Simulation summary

Si dangling bond with three Si back-bonds near the SiO<sub>2</sub>/Si<sub>0.75</sub>Ge<sub>0.25</sub>(001) interface, the Si<sub>0.75</sub>Ge<sub>0.25</sub> strained to Si, 0.8 Å into the Si0.75Ge0.25 from interface 2, total charge 0, reaction: Si• + H2O → Si-OH + H by LC-ωPBE + transition-state theory with a kT/h prefactor (remark: one path at one site in one model; the bonds that change differ from those named; the released atom ends up bonded, not free; the reactants have a lower arrangement; not checked against measurements) => log10(k<sub>forward</sub> [s⁻¹]), ZPE included, at 125 °C 4.0, log10(k<sub>forward</sub> [s⁻¹]), ZPE included, at 400 °C 7.9
In dangling-bond defect (two In–As back bonds, one In–O) in the interfacial region of HfO<sub>2</sub> on In-terminated InAs(001), 0.3 Å into the InAs from interface 1, the upper cation-terminated (001) face of InAs against HfO2, total charge 0, reaction: In-H → bare In + H in a nearby bond by RPBE + transition-state theory with a kT/h prefactor (remark: one path at one site in one model; the bonds that change differ from those named; not checked against measurements) => log10(k<sub>forward</sub> [s⁻¹]), ZPE included, at 125 °C -1.5, log10(k<sub>forward</sub> [s⁻¹]), ZPE included, at 400 °C 4.6, log10(k<sub>rev</sub>/s⁻¹) with zero-point energy correction at 125 °C 10.1, log10(k<sub>rev</sub>/s⁻¹) with zero-point energy correction at 400 °C 11.5
an O vacancy near the interface of HfO2/SiO2 on Si(110), 0.3 Å into the amorphous SiO2 from interface 1, the upper (110) face of Si against SiO2, total charge 0, reaction: Si-Si + H2 → Si-H + H-Si by r²SCAN + transition-state theory with a kT/h prefactor (remark: one path at one site in one model; not checked against measurements) => log10(k<sub>forward</sub> [s⁻¹]), ZPE included, at 125 °C -2.2, log10(k<sub>forward</sub> [s⁻¹]), ZPE included, at 400 °C 4.2, log10(k<sub>rev</sub>/s⁻¹) with zero-point energy correction at 125 °C -15.9, log10(k<sub>rev</sub>/s⁻¹) with zero-point energy correction at 400 °C -3.9
an O vacancy near the interface of amorphous Al2O3 on amorphous In3GaZn2O8, 6.7 Å into the amorphous In3GaZn2O8 from interface 2, total charge +1, reaction: H in the O vacancy → the vacancy + H on a nearby anion by r²SCAN + transition-state theory with a kT/h prefactor (remark: one path at one site in one model; not checked against measurements) => log10(k<sub>forward</sub> [s⁻¹]), ZPE included, at 125 °C 6.3, log10(k<sub>forward</sub> [s⁻¹]), ZPE included, at 400 °C 9.3
Si₂Ge≡Si• defect at a HfO<sub>2</sub>/SiO<sub>2</sub> dielectric on Si<sub>0.75</sub>Ge<sub>0.25</sub>(001) pseudomorphic to Si, 0.4 Å into the Si0.75Ge0.25 from interface 1, the upper (001) face of Si0.75Ge0.25 against SiO2, total charge +1, reaction: Si-H + H on an anion → bare Si + H2 by r²SCAN + transition-state theory with a kT/h prefactor (remark: one path at one site in one model; the reactants have a lower arrangement; the same calculation in HSE06 missed its lab check) => log10(k<sub>forward</sub> [s⁻¹]), ZPE included, at 125 °C 1.7, log10(k<sub>forward</sub> [s⁻¹]), ZPE included, at 400 °C 6.5
regular Si-Si bond near the SiO<sub>2</sub>/Si(001) interface (model 2), 1.9 Å into the Si from interface 1, total charge 0, reaction: Si-Si + H2 → Si-H + H-Si by HSE06 + transition-state theory with a kT/h prefactor (remark: one path at one site in one model; not checked against measurements) => log10(k<sub>forward</sub> [s⁻¹]), ZPE included, at 125 °C -10.5, log10(k<sub>forward</sub> [s⁻¹]), ZPE included, at 400 °C -0.7, log10(k<sub>rev</sub>/s⁻¹) with zero-point energy correction at 125 °C -11.1, log10(k<sub>rev</sub>/s⁻¹) with zero-point energy correction at 400 °C -1.0
Ge dangling bond back-bonded to three Ge atoms near the GeO<sub>2</sub>/Ge(001) interface, 1.5 Å into the Ge from interface 2, total charge 0, reaction: Ge-H → bare Ge + H in a nearby bond by HSE06 + transition-state theory with a kT/h prefactor (remark: one path at one site in one model; not checked against measurements) => log10(k<sub>forward</sub> [s⁻¹]), ZPE included, at 125 °C -12.0, log10(k<sub>forward</sub> [s⁻¹]), ZPE included, at 400 °C -1.6, log10(k<sub>rev</sub>/s⁻¹) with zero-point energy correction at 125 °C 5.3, log10(k<sub>rev</sub>/s⁻¹) with zero-point energy correction at 400 °C 8.6
Si dangling bond back-bonded to two N and one O near the Si<sub>2</sub>N<sub>2</sub>O/Si(001) interface, 3.4 Å into the amorphous Si2N2O from interface 2, total charge 0, reaction: Si-H + H′2 → Si-H′ + HH′ by RPBE + transition-state theory with a kT/h prefactor (remark: one path at one site in one model; not checked against measurements) => log10(k<sub>forward</sub> [s⁻¹]), ZPE included, at 125 °C -16.4, log10(k<sub>forward</sub> [s⁻¹]), ZPE included, at 400 °C -4.2, log10(k<sub>rev</sub>/s⁻¹) with zero-point energy correction at 125 °C -16.4, log10(k<sub>rev</sub>/s⁻¹) with zero-point energy correction at 400 °C -4.2
Si<sub>4</sub>O<sub>5</sub>N<sub>2</sub> layer on Si(001), Si dangling bond (backed by three Si, a centre of the Pb family) near the interface, 0.9 Å into the Si from interface 1, total charge 0, reaction: Si-H + H′2 → Si-H′ + HH′ by HISS + transition-state theory with a kT/h prefactor (remark: one path at one site in one model; the same calculation in HSE06 missed its lab check) => log10(k<sub>forward</sub> [s⁻¹]), ZPE included, at 125 °C -13.8, log10(k<sub>forward</sub> [s⁻¹]), ZPE included, at 400 °C -2.7, log10(k<sub>rev</sub>/s⁻¹) with zero-point energy correction at 125 °C -12.3, log10(k<sub>rev</sub>/s⁻¹) with zero-point energy correction at 400 °C -1.8
regular In-O bond near the a-Al<sub>2</sub>O<sub>3</sub>/a-InGaZnO<sub>4</sub> interface, 3.3 Å into the amorphous InGaZnO4 from interface 2, total charge 0, reaction: In-O + H2O → In-OH + H-O by r²SCAN+rVV10 + transition-state theory with a kT/h prefactor (remark: one path at one site in one model; may include a change elsewhere in the stack; not checked against measurements) => log10(k<sub>forward</sub> [s⁻¹]), ZPE included, at 125 °C 7.1, log10(k<sub>forward</sub> [s⁻¹]), ZPE included, at 400 °C 9.7
regular Si-O bond near the interface of SiO2 on the polar faces of 4H-SiC, 0.1 Å into the amorphous SiO2 from interface 1, the Si face, (0001), of 4H-SiC against SiO2, total charge 0, reaction: Si-O + H2 → Si-H + H-O by r²SCAN+rVV10 + transition-state theory with a kT/h prefactor (remark: one path at one site in one model; the reactants have a lower arrangement; not checked against measurements) => log10(k<sub>forward</sub> [s⁻¹]), ZPE included, at 125 °C -2.3, log10(k<sub>forward</sub> [s⁻¹]), ZPE included, at 400 °C 4.1
V_O defect in the interface region of a-SiO<sub>2</sub> on a-InGaZnO<sub>4</sub>, interface model 2, 0.4 Å into the amorphous SiO2 from interface 1, total charge +1, reaction: H in the O vacancy → the vacancy + H on a nearby anion by HISS + transition-state theory with a kT/h prefactor (remark: one path at one site in one model; an end point may not be fully relaxed; may include a change elsewhere in the stack; more than one step, with one saddle converged; not checked against measurements) => log10(k<sub>forward</sub> [s⁻¹]), ZPE included, at 125 °C -20.3, log10(k<sub>forward</sub> [s⁻¹]), ZPE included, at 400 °C -6.5